DFT results

compound & space group & system & functional & result \\
\hline
Pb$_2$GeSn & Pmm2 & - & HSE06 & bulk modulus 38 GPa \\
RbZnSb & P63/mmc & - & PET-MAD-S 1.6 (machine-learned potential) & lowest optical phonon at the zone centre (negative if imaginary) 37.87 cm⁻¹; mean lattice thermal conductivity at 300 K 3.096 W/(m K); lattice thermal conductivity across the c axis at 300 K 4.085 W/(m K); lattice thermal conductivity along the c axis at 300 K 1.118 W/(m K); mean lattice thermal conductivity at 300 K with a single isotope of each element 3.169 W/(m K) \\
Hg$_3$La$_2$Sr & P4/mmm & +4.5% [100]/[001] shear strain & PET-MAD-S 1.6 (machine-learned potential) & lowest optical phonon at the zone centre (negative if imaginary) 35.86 cm⁻¹ \\
ZrY$_2$MgN$_4$ & I$\bar{4}$2m & - & PBEsol & volume 16.0 Å³ per atom \\